Simulation summary

Formula; Space group; Case; Theory; Remark; Result
an O vacancy near the interface of GeO2 on Ge(001); -; 1.9 Å into the amorphous GeO2 from interface 1, total charge 0, reaction: Ge-Ge + H2O → Ge-OH + H-Ge; HSE06 + transition-state theory with a kT/h prefactor; "one path at one site in one model; may include a change elsewhere in the stack; more than one step, with one saddle converged; the products have a lower arrangement; not checked against measurements"; "log10(k_rev/s⁻¹) with zero-point energy correction at 125 °C -0.7; log10(k_rev/s⁻¹) with zero-point energy correction at 400 °C 5.1"
OH-terminated α-cristobalite SiO2(101) with 4.9 single Si-OH groups per nm²; -; "band of the O-H stretch of OH bonded to B and Hf (mixed with the O-H stretch of weakly hydrogen-bonded OH bonded to Si; one mode per cell) at the reacting site after the step B-O-H* + HfCl4 → B-O-HfCl3* + HCl (earlier: BCl3 binds at O-H and loses Cl as HCl, then H2O replaces the grafted group's Cl with OH, releasing HCl (twice)), in-plane cell area of 1.6 nm²"; r²SCAN+rVV10; the product may have lower forms; "average length of the bonds undergoing the stretching vibration 0.964 Å; Cartesian force constant of the bonded pair projected onto the bond axis 48.3 eV/Å²; assigned motion's contribution to the vibrational band 58 %"
low-density non-crystalline InGaZnO4 (mass density 4.75 g/cm³); -; "O atom (neighbours Ga at 1.85 Å (which has 4 O), Ga at 1.91 Å (4 O), In at 2.32 Å (6 O); 3.11 Å from the defect) at an O vacancy with one H 4.1 Å away (charge 0; as H on metal; the missing O was bonded to 1 In and 2 Ga; the metals nearest to the vacant site are In at 1.7 Å, Ga at 2.3 Å, Zn at 2.3 Å, Zn at 3.8 Å and Ga at 3.8 Å)"; r2SCAN; "not checked against measurements; a learned potential made the glass; this form is never the stable one in HSE06"; "¹⁷O a_iso -70.0 MHz; principal ¹⁷O hyperfine coupling constant of smallest magnitude -59.0 MHz; intermediate-magnitude principal value of the ¹⁷O hyperfine tensor -60.0 MHz; principal value of A(¹⁷O) with the largest magnitude -91.0 MHz"
H3PO4-assisted SiF3-NHSi(NH2)3 + H2O reaction (aqueous Si–N cleavage, silicon nitride cluster model); -; 3 additional explicit H₂O, etchant at 1 mol L⁻¹, associative reaction path; B3LYP-D4/C-PCM; "this method missed its lab check; ωB97M-V's Si-N barriers are far below those from measured etch rates"; G(top) − G(bottom) at 25 °C for the two points that set the ωB97M-V barrier 22.6 kJ mol⁻¹
gaseous Si(O)H2; -; name: dihydridooxosilicon; binary-encounter-Bethe (BEB) theory on G0W0 levels//ωB97X-D3(BJ); not checked against measurements; "electron-impact TICS at 100 eV 5.46 Å²; electron-impact TICS at 200 eV 4.35 Å²; electron-impact TICS at 500 eV 2.56 Å²; electron-impact TICS at 1000 eV 1.55 Å²"
4H-SiC; -; interstitial Ta atom (Ta_{i}), 4H phase at 300 K, 1 × 10^20 cm^-3 of defects with charge +3, in the relaxation time approximation, ignoring scattering by free carriers; PBEsol (partly with r²SCAN force constants) + T-matrix and Boltzmann transport; "the same calculation in r2SCAN missed its lab check on dopants that give free carriers; the defect's scattering is probably a little low; from a small supercell, whose images affect the defect strongly"; "frequency below which phonons carry 50% of the heat 2.1 THz; MFP below which phonons contribute 50% of the lattice thermal conductivity 540 nm"
the gas-phase protolysis In(CH3)3 + CH3C(O)OH → In(CH3C(O)O)(CH3)2 + CH4; -; -; PBE0-D3(BJ)//ωB97X-D3(BJ); the same calculation in ωB97M-V missed its lab check on activation energies; singlet TS enthalpy relative to isolated reactants (T = 298 K) -35.7 kJ mol⁻¹
corundum (Al2O3); -; Mo on the Al site (Mo_{Al}), spin-polarized, total moment 2 μB at charge state +1 and 3 μB at charge state 0; HISS; such values missed their lab check; "energy released on relaxing charge state +1 from the equilibrium geometry of charge state 0 to its own 1.16 eV; dimensionless Huang–Rhys coupling constant S for the defect relaxing in charge state +1 from its charge 0 geometry 12; effective mode energy in charge state +1, one-dimensional +1/0 configuration coordinate 88 meV; energy released on relaxing charge state 0 from the equilibrium geometry of charge state +1 to its own 1.18 eV; dimensionless Huang–Rhys coupling constant S for the defect relaxing in charge state 0 from its charge +1 geometry 13; effective mode energy in charge state 0, one-dimensional +1/0 configuration coordinate 87 meV"
ZB GaAs; -; Zr on the Ga site (Zr_{Ga}), spin-polarized, total moment 0 μB at charge state +1 and 1 μB at charge state 0; DD-r²SCAN; -; "mass-weighted atomic displacement between the relaxed +1 and 0 charge states 1.29 amu^½ Å; largest atomic displacement between the +1 and 0 charge states 0.03 Å"
ferroelectric orthorhombic HfO2; -; F–Y defect pair (F_{O}–Y_{Hf}), charge-state-specific ground-state geometry; HSE06; "the supercell may bias an open shell's anisotropy; not checked against measurements"; "algebraically smallest eigenvalue of Pij, the elastic dipole tensor, in the +1 charge state with EF at the valence-band edge (positive if the crystal expands) 5.5 eV; intermediate principal value of the force dipole tensor (elastic dipole, positive for dilation of the crystal) in the +1 charge state, EF at the valence band top 9.8 eV; P1 in the +1 charge state for EF = Ev (elastic dipole principal values ordered P1 ≥ P2 ≥ P3, positive for dilatation of the crystal) 16.0 eV"
a-In–Ga–Zn–O with cation ratio In:Ga:Zn = 5:1:3; -; "In atom (bonded to 6 O; 3.92 Å from the defect) at an O vacancy with one H 2.4 Å away (charge -1; as H on metal; the missing O was bonded to 2 In, 1 Ga and 1 Zn; the metals nearest to the vacant site are In at 1.5 Å, In at 1.8 Å, Zn at 2.6 Å, Ga at 2.9 Å and Zn at 3.7 Å)"; r2SCAN; "not checked against measurements; a learned potential made the glass; it may ionize in a larger cell; metals trap two of the electrons, and in HSE06 such forms are almost never as stable as charge +1; without the cell's charged background, about 0.2 eV higher per unit of positive charge; with the core hole its sign may differ"; "initial-state chemical shift of the In 1s binding energy from its mean in the defect-free film -0.27 eV; In 1s binding energy shift without final-state effects, relative to the same atom in the absence of the defect -0.01 eV"
excess oxygen atom in a-TiSi; -; in one simulation cell, at the energetically most favorable site, 1.99, 2.01, 2.01 and 2.03 Å from neighboring Ti atoms; r2SCAN; "a most stable site has a host atom moved to another place, and a lower one may have been missed; a learned potential made the glass"; "lowest of the three local vibrational mode (LVM) frequencies of O in the frozen host 265 cm^-1; partial-Hessian vibrational frequency (only the O atom displaced, middle of three modes) 475 cm^-1; vibrational frequency ν_max of O (highest of 3 modes, fixed host) 510 cm^-1"
amorphous In-Ga-Zn oxide (In:Ga:Zn = 10:1:1); -; "In atom (bonded to 5 O; to 6 O without the defect; 2.24 Å from the defect) at an O vacancy with one H 2.7 Å away (charge -1; as H on metal; the missing O was bonded to 3 In; the metals nearest to the vacant site are Ga at 1.6 Å, In at 2.1 Å, In at 2.1 Å, In at 2.2 Å and In at 3.9 Å)"; r2SCAN; "not checked against measurements; a learned potential made the glass; it may ionize in a larger cell; metals trap two of the electrons, and in HSE06 such forms are almost never as stable as charge +1; without the cell's charged background, about 0.2 eV higher per unit of positive charge; with the core hole its sign may differ"; "initial-state chemical shift of the In 1s binding energy from its mean in the defect-free film 0.12 eV; In 1s binding energy shift without final-state effects, relative to the same atom in the absence of the defect 0.36 eV"
SiGe (F-43m) with Be on 6.25% of the Ge sites (1.5×10²¹ cm⁻³); -; ordered alloy, periodic array of neutral dopants, at the undoped r2SCAN lattice, no spin-orbit coupling; TASK on r²SCAN geometries; not checked against measurements; number of free holes contributed by each dopant atom 2
Si2N2O; Cmc21; N on O's site next to O on N's site, charge -1, spin 1/2, about C1 symmetry; HSE06; this charge is never the stable one; "combined contribution of all nitrogen atoms to the net spin magnetisation 0.21 electrons; combined contribution of all oxygen atoms to the net spin magnetisation 0.13 electrons; combined contribution of all silicon atoms to the net spin magnetisation 0.65 electrons"
Ga3AlP4; P-43m; Si on the Ga site (Si_{Ga}), ordered alloy; DD-RSH-CAM; this charge state isn't settled; "minimum Si–P interatomic distance in charge state 0 2.27 Å; displacement of Si from the lattice site in charge state 0 0.04 Å"
Ti; P6_3/mmc; unsupported (0001) film with a thickness of 0.7 nm, made, 3-layer slab at 300 K, current in the [11-20] direction, from site projections within atomic spheres; r2SCAN; "magnetic here, unlike the bulk, perhaps spuriously; functionals differ widely on its moments"; "fraction of the ballistic conductance carried by layer 1 from the top 37.3 %; fraction of the ballistic conductance carried by layer 2 from the top 25.3 %"
the aqueous cleavage of the Si-Si bond of SiH2-SiH2 in the ring SiH2(SiH2)5 (a cluster model of amorphous silicon) by F⁻; -; 3 further explicit waters, etchant at 1 mol/L, associative path; r²SCAN-D4/SMD//B3LYP-D4; this method missed its lab check; Gibbs energy ΔG of the post-reactive complex relative to the reactants at infinite separation (25 °C) -13.9 kJ mol⁻¹
a-In–Ga–Zn–O with cation ratio In:Ga:Zn = 3:1:1; -; "H atom (neighbours In at 1.73 Å (which has 5 O); nearest O at 2.46 and 2.49 Å) at interstitial H (charge -1; as H on metal; nearest metals In at 1.7 Å, Ga at 2.4 Å, Ga at 2.9 Å, In at 2.9 Å and In at 3.2 Å)"; LAK on r²SCAN geometries; "such values missed their lab check, which had only other elements; a learned potential made the glass; usually not the lowest form at this charge"; "electric quadrupole coupling constant C_Q of the ²H nucleus 0.066 MHz; quadrupole asymmetry parameter η 0.06"
amorphous Si3N4 with 4.3 F and 4.3 NH per nm²; -; "C atom (bonded to 3 H and N; one of 8 alike) of intact adsorbed Hf(NMe2)4, coverage 0.86 per nm²"; HSE06 ΔSCF on r²SCAN+rVV10 geometries; "its lab check passed, but had no case like this; one small patch, and a learned potential made the glass; the surface is metastable, as it has a lower form"; C 1s binding energy (referenced to the vacuum level of the adsorbate-free surface, calibrated to one measured line) 290.82 eV
clean InP(111)A-(2×2) surface; -; "reaction CCl4(g) → CCl3* + Cl* (dissociative adsorption; CCl3 goes to the P atom and Cl to the In atom) at two bonded surface atoms (bare In and bare P), A = 1.80 nm² per surface cell"; rev-vdW-DF2//r²SCAN+rVV10; not checked against measurements; "ΔE_ads before reaction (negative if bound) -0.40 eV; reaction energy relative to the separated reactants -0.95 eV"
N on O's site with added H near the interface of amorphous SiO2 on amorphous InGaZnO4; -; 6.5 Å into the amorphous InGaZnO4 from interface 1; HISS; "one site in one model; a metastable level in HSE06; the glass itself may hold the carrier; the passivant doesn't stay bonded at the defect; includes a wider rearrangement of the stack; an unsure charge correction; the same calculation in HSE06 missed its lab check"; "+4/+3 trap level above the valence band edge of amorphous InGaZnO4 2.94 eV; +3/+2 trap level above the valence band edge of amorphous InGaZnO4 2.93 eV"
wurtzite GaN alloyed with Be and Ge at 16.7% and 16.7% of the cation sites, respectively; -; zero pressure, one Ga32Be8Ge8N48 SQS; r2SCAN; the same calculation in r2SCAN+rVV10 missed its lab check; "electronic dielectric constant in the basal plane 5.30; out-of-plane optical dielectric constant (parallel to c) 5.48"
atomic H adsorbed on Al-terminated γ-TiAl(110) precovered with 8.8 H per nm²; -; in-plane cell area 1.37 nm²; rev-vdW-DF2; -; "d_min(H–Al), adsorbate H to surface Al 1.85 Å; d_min(H–Ti), adsorbate H to surface Ti 1.91 Å"